Simulation summary

When the Cu(111)/RuSi(110) interface (fcc/CsCl structure) (stack given from the bottom upwards, 20:9 matched surface cells, coherency strain up to 1.1%, azimuthal misorientation 14° between successive crystals' close-packed rows) is calculated with PBEsol (remark: the same calculation in r2SCAN missed its lab check; an idealized interface), the W_adh, RuSi on Cu is 2.82 J/m2.

When the C54 TiSi2(001) / 4 atomic planes of hcp Ti(0001) / C54 TiSi2(001) junction (layers given bottom to top with 7, 19 and 7 surface cells, strained no more than 1.2%, close-packed directions each rotated from the preceding crystal's by 11° then 11°, cell chosen with a < b < c) is calculated with r2SCAN (remark: this method missed its lab check; an idealized interface; a lower structure may exist), the work of adhesion (W_adh) of the upper TiSi2 to the Ti interlayer is 3.73 J/m2.

We ran r2SCAN on the hcp Ru(0001) / Y-terminated C15 Al2Y(111) junction (ordered bottom → top, 4:1 lateral supercell, strained ≤1.3%, close-packed directions in parallel) (remark: this method missed its lab check; an idealized interface) and found that its W_adh, Al2Y on Ru is 4.03 J/m2.

When the coincidence interface of Al3Sc(111) with Ta-terminated WC-type TaN(0001) (1:4 coincidence cell, rotation angle 0°, TaN strained by -1.6% and -1.6%) is calculated with PBEsol (remark: the same calculation in r2SCAN missed its lab check; an idealized interface), the work of adhesion, Wad is 4.43 J/m2.

When the (110)-oriented all-bcc W/Mo/W sandwich with a spacer of 4 Mo monolayers (listed bottom to top, strain ≤ 0.4%, close-packed rows parallel) is calculated with RPBE (remark: the same calculation in r2SCAN missed its lab check; an idealized interface), the work of adhesion Wad at the Mo/upper W interface is 5.74 J/m2.

We ran r2SCAN on the B20 CoSi(001) / 7 atomic planes of N-terminated rock-salt TiN(111) / B20 CoSi(001) junction (bottom-to-top order, 5:12:5 commensurate interface supercell (surface cells per layer), max. strain 2.4%, layer-to-layer twist of close-packed rows 7°, then 7°) (remark: this method missed its lab check; an idealized interface) and found that its work of adhesion between TiN and upper CoSi is 1.66 J/m2.

We ran PBEsol on the hcp Ru(0001) / Ca-terminated CrB-type CaSi(010) junction (ordered bottom → top, 6:2 lateral supercell, strained ≤2%, close-packed directions in parallel) (remark: the same calculation in r2SCAN missed its lab check; an idealized interface; a lower structure may exist) and found that its W_adh, CaSi on Ru is 2.59 J/m2.

When the Ti-terminated C49 TiSi2(010) / 4 atomic planes of hcp Ru(0001) / Ti-terminated C49 TiSi2(010) junction (listed from the bottom up, matched at 6:12:6 surface cells, strained by up to 2.4%, each crystal's close-packed rows turned from the last one's by 13° then 13°) is calculated with r2SCAN (remark: this method missed its lab check; an idealized interface), the work of adhesion (W_adh) of the upper TiSi2 to the Ru interlayer is 3.94 J/m2.

We ran PBEsol on the δ-Ni2Si(010) / 4 atomic planes of hcp Ru(0001) / δ-Ni2Si(010) junction (bottom-to-top order, 2:11:2 commensurate interface supercell (surface cells per layer), max. strain 2.3%, layer-to-layer twist of close-packed rows 1°, then 1°) (remark: the same calculation in r2SCAN missed its lab check; an idealized interface) and found that its work of adhesion (W_adh) of the upper Ni2Si to the Ru interlayer is 4.54 J/m2.

When hcp Ru(0001) capped with CsCl-type ScAl(110) (stack given from the bottom upwards, 10:4 matched surface cells, coherency strain up to 0.9%, azimuthal misorientation 6° between successive crystals' close-packed rows) is calculated with RPBE (remark: the same calculation in r2SCAN missed its lab check; an idealized interface), the W_adh, ScAl on Ru is 3.50 J/m2.

When the fcc Ir(111) / 1 atomic plane of bcc Ta(110) / fcc Ir(111) junction (bottom/middle/top, surface cell ratio 6:5:6, ε_max = 0.9%, in-plane rotation of close-packed rows between adjacent crystals 19° (lower interface), 19° (upper interface), leads co-oriented) is calculated with r2SCAN (remark: this method missed its lab check; an idealized interface), the work of adhesion Wad at the Ta/upper Ir interface is 5.97 J/m2.

When the coincidence interface of tetragonal MoSi2(110) with Si-terminated 3C-SiC(111) (4:9 coincidence cell, rotation angle 0.1°, SiC strained by -2% and -2.3%) is calculated with PBEsol (remark: the same calculation in r2SCAN missed its lab check; an idealized interface), the work of adhesion, Wad is 3.77 J/m2.

When the hcp Ru(0001) / 1 atomic plane of bcc Ta(110) / hcp Ru(0001) junction (bottom-to-top order, 11:9:11 commensurate interface supercell (surface cells per layer), max. strain 0.1%, layer-to-layer twist of close-packed rows 5°, then 5°) is calculated with r2SCAN (remark: this method missed its lab check; an idealized interface), the work of adhesion Wad at the Ta/upper Ru interface is 5.46 J/m2.

We ran PBEsol on the coincidence interface of Cu(111) with Mo(110) (CSL-type match of 10:8 surface cells, in-plane rotation 5.3°, Mo strain 0.3% and -1.7%) (remark: the same calculation in r2SCAN missed its lab check; an idealized interface) and found that its work of adhesion, Wad is 3.83 J/m2.

When the bcc Mo(110) / Si-terminated fluorite NiSi2(111) junction (listed from the bottom up, matched at 15:8 surface cells, strained by up to 1.7%, each crystal's close-packed rows turned from the last one's by 5°) is calculated with PBEsol (remark: the same calculation in r2SCAN missed its lab check; an idealized interface), the W_adh, NiSi2 on Mo is 3.44 J/m2.

When the hcp Ru(0001) / I4/mmm Al4Ca(100) junction (stack given from the bottom upwards, 29:4 matched surface cells, coherency strain up to 2.2%, azimuthal misorientation 9° between successive crystals' close-packed rows) is calculated with PBEsol (remark: the same calculation in r2SCAN missed its lab check; an idealized interface), the W_adh, Al4Ca on Ru is 3.65 J/m2.

We ran r2SCAN on the coincidence interface of Al(111) with Al2-terminated α-Al2O3(0001) (3:1 coincidence cell, rotation angle 30°, Al2O3 strained by 2.8% and 2.8%) (remark: this method missed its lab check; an idealized interface; the interface's composition is only metastable) and found that its work of adhesion, Wad is 2.06 J/m2.

We ran PBEsol on the Rh(111)/TiSi(010) interface (fcc/FeB structure) (stack given from the bottom upwards, 15:3 matched surface cells, coherency strain up to 1.9%, azimuthal misorientation 8° between successive crystals' close-packed rows) (remark: the same calculation in r2SCAN missed its lab check; an idealized interface; a lower structure may exist) and found that its W_adh, TiSi on Rh is 4.79 J/m2.

When the hcp Ru(0001) / C49 HfSi2(001) junction (stack given from the bottom upwards, 17:4 matched surface cells, coherency strain up to 1.8%, azimuthal misorientation 11° between successive crystals' close-packed rows) is calculated with RPBE (remark: the same calculation in r2SCAN missed its lab check; an idealized interface), the W_adh, HfSi2 on Ru is 3.06 J/m2.

We ran RPBE on the MnP-type NiSi(010) / CsCl-type NiAl(110) junction (stack given from the bottom upwards, 3:8 matched surface cells, coherency strain up to 2.8%, azimuthal misorientation 6° between successive crystals' close-packed rows) (remark: the same calculation in r2SCAN missed its lab check; an idealized interface; a lower structure may exist) and found that its NiAl-on-NiSi work of adhesion is 2.05 J/m2.

We ran r2SCAN on the bcc Mo(110) / MnP-type PtSi(010) junction (stack given from the bottom upwards, 14:3 matched surface cells, coherency strain up to 2.1%, azimuthal misorientation 6° between successive crystals' close-packed rows) (remark: this method missed its lab check; an idealized interface) and found that its W_adh, PtSi on Mo is 3.54 J/m2.

When the fcc Cu(111) / 7 atomic planes of Ta-terminated WC-type TaN(0001) / fcc Cu(111) junction (stack listed bottom to top, 4:3:4 surface unit cells, maximum strain 0.4%, twist between close-packed rows of successive crystals 30° then 30°, leads twinned) is calculated with PBEsol (remark: the same calculation in r2SCAN missed its lab check; an idealized interface), the adhesion energy between the TaN and the upper Cu is 4.03 J/m2.

When the bcc W(110)/C49 ZrSi2(001) interface (stack given from the bottom upwards, 12:3 matched surface cells, coherency strain up to 2.2%, azimuthal misorientation 17° between successive crystals' close-packed rows) is calculated with PBEsol (remark: the same calculation in r2SCAN missed its lab check; an idealized interface), the W_adh, ZrSi2 on W is 3.91 J/m2.

We ran r2SCAN on the coincidence interface of NiAl(110) with Al-terminated α-Al2O3(0001) (matched at 8:5 surface cells, rotated by 0°, Al2O3 strained by -1.8% and -3.7%) (remark: this method missed its lab check; an idealized interface; the partner is strained, as a thick film wouldn't be; a lower structure may exist; the conductor's atoms have changed the termination) and found that its work of adhesion, Wad is 1.97 J/m2.